DFT results

Co at the Σ9 (114)[11̄0] symmetric tilt boundary in face-centred cubic Ir, occupying Ir lattice sites, 0.8 solutes per nm² by r2SCAN meta-GGA (remark: a lower structure may exist; the functionals differ on the solute's moment) => μ(Co solute) 1.85 μ_B